Calculated properties

Compound, Case, Theory, Remark, "Log10 of the rate of crossing the barrier in s⁻¹ (from the gas at 1 Torr, per free site, 100 °C)", "Log10 of the rate of crossing the barrier in s⁻¹ (from the gas at 1 Torr, per free site, 200 °C)", "Log10 of the rate of crossing the barrier in s⁻¹ (from the gas at 1 Torr, per free site, 300 °C)", "Log10 of the rate of crossing the barrier in s⁻¹ (from the gas at 1 Torr, per free site, 400 °C)", "Log10 of the rate constant of crossing the barrier in s⁻¹ (from the adsorbed state, 100 °C)", "Log10 of the rate constant of crossing the barrier in s⁻¹ (from the adsorbed state, 200 °C)"
low-cristobalite SiO2(101) carrying 4.9 single (Q³) SiOH groups per 100 Å², "reaction O-SiH2(NMe2)* + NH3 → O-SiH2(NH2)* + HNMe2 (co-reactant's ligand exchange; following O-H* + SiH2(NMe2)2 → O-SiH2(NMe2)* + HNMe2; the grafted Si is bonded to one O of the surface), simulation cell of area 1.63 nm²", transition-state theory on r²SCAN+rVV10, this method missed its lab check on barriers; a higher saddle may lie on the way, -1.7, -1.3, -1.0, -0.9, 0.8, 2.8
clean Al(111), "reaction GeH4 → GeH3* + H* (dissociative adsorption), surface supercell of 1.10 nm²", transition-state theory on rev-vdW-DF2//r²SCAN+rVV10, r2SCAN+rVV10 missed its lab check on barriers, -1.7, -0.6, 0.2, 0.8, 4.5, 6.0